Formula, Space group, Theory, Result
MgAl2Se4, R-3m, r2SCAN meta-GGA, average volume per atom 24.6 Å^3/atom
Cd(OH)Br, P3m1, r²SCAN+rVV10, E_form -1.15 eV/atom
CsRbCl2F2, I4mm, HSE06 hybrid DFT, computed bandgap 4.66 eV
Hf3C2As, P63/mmc, DFT (PBEsol), computed bandgap 0.00 eV